Computed values

With DFT-r2SCAN, we obtain for the (11-20) surface of Y3PdAg2 (P-3m1) (10.0 Å film) a surface energy per unit area of 1.05 J/m^2.

With PET-MAD-S 1.6 (machine-learned potential), we obtain for Y2Sc2CSb2(100) surface (#139) (thickness t = 6.7 Å) a surface energy per unit area of 1.17 J/m^2.